Simulation summary

compound & theory & remark & result \\
\hline
atomic I adsorbed on Ru/Si-terminated CsCl-type RuSi(110) & RPBE//rev-vdW-DF2 & the same calculation in rev-vdW-DF2 missed its lab check on binding energies & harmonic ΔG_ads at 200 °C, 10 Pa -1.13 eV; harmonic ΔG_ads at 300 °C, 10 Pa -0.93 eV; harmonic ΔG_ads at 400 °C, 10 Pa -0.72 eV \\
the gas-phase reaction GeH3(NHMe) → GeH4 + HN=CH2 & r2SCAN-D4//PBE0-D3(BJ) & not checked against measurements & enthalpy of activation at 298 K (one step) 326.0 kJ mol⁻¹ \\